Within a collision-limit estimate on ωB97M-V//PBE0-D3(BJ), the gas-phase reaction Hf(OMe)3(SH) → Hf(OMe)3 + SH (remark: not checked against measurements) is found to have a log10 of the upper limit to the high-pressure-limit rate constant (s⁻¹) at 200 °C of -26.2, a log10 of the upper limit to the high-pressure-limit rate constant (s⁻¹) at 300 °C of -18.4 and a log10 of the upper limit to the high-pressure-limit rate constant (s⁻¹) at 400 °C of -12.9.
oxygen vacancy with incorporated nitrogen near the interface between amorphous ZrO2 and the amorphous Al2O3 beneath it (0.1 Å into the amorphous Al2O3 from interface 1) was studied in HISS (remark: one site in one model; includes a wider rearrangement of the stack; a lower structure may be missing; not checked against measurements), where its defect passivation energy, N2 molecule reference, mid-gap Fermi level of amorphous ZrO2 (negative = energy released) equals 1.82 eV and its energy change on passivation from NH3, evolving 3/2 H2, with the Fermi level at midgap of amorphous ZrO2 (exothermic < 0) equals 3.05 eV.